DFT results

| compound | symmetry | case | functional | result |
|---|---|---|---|---|
| W3B | Pnma, No. 62 | no spin | DFT (r2SCAN) | formation energy -0.10 eV/atom |
| NaBC | P63/mmc | - | DFT (r2SCAN) | volume 9.5 Å3/atom |
| Au2Eu2BaAs2 | Immm, No. 71 | - | DFT-PBE | mass density 8.55 g/cm3; decomposition energy ΔEd (compound minus competing phases) 61 meV/atom; cohesive energy Ec 3.52 eV/atom; DOS(EF) 0.72 per eV per atom |
| CaO2 (calcium peroxide) | C2/c, No. 15 | - | DFT (r2SCAN) | shear modulus 48 GPa; Young's modulus E 123 GPa |